Calculated properties

| compound | space group | functional | result | observed |
|---|---|---|---|---|
| LiTa3O8 | P2, #3 | HSE06 hybrid DFT | theoretical minimum direct energy gap 4.82 eV | - |
| KZnAs | P63/mmc, #194 | HSE06 hybrid DFT | theoretical minimum direct energy gap 1.08 eV; mass density 3.71 g cm⁻³; energy above the convex hull of competing phases -91 meV/atom | - |
| GdHCl2 | P21/m, #11 | HSE06 hybrid DFT | theoretical minimum direct energy gap 4.55 eV | - |
| SrHgS2 | R-3m, #166 | HSEsol | theoretical minimum direct energy gap 3.85 eV; theoretical SOC-corrected band gap 3.16 eV; mass density 4.42 g cm⁻³; energy above the convex hull of competing phases 62 meV/atom | - |
| KNaCdP2O7 | P21/c, #14 | HSE06 hybrid DFT | theoretical minimum direct energy gap 5.52 eV | - |
| CsLu3Cu2Te6 | P-3m1, #164 | HSE06 hybrid DFT | theoretical minimum direct energy gap 1.21 eV; theoretical SOC-corrected band gap 0.11 eV | - |
| HfTeSe4 | P2/m, #10 | HSE06 hybrid DFT | theoretical minimum direct energy gap 1.25 eV | - |
| SrGa2As2 | P2/m, #10 | HSE06 hybrid DFT | theoretical minimum direct energy gap 0.83 eV; mass density 5.11 g cm⁻³; energy above the convex hull of competing phases -19 meV/atom | density = 5.175 g/cm³ (monoclinic, 200 K, X-ray density) |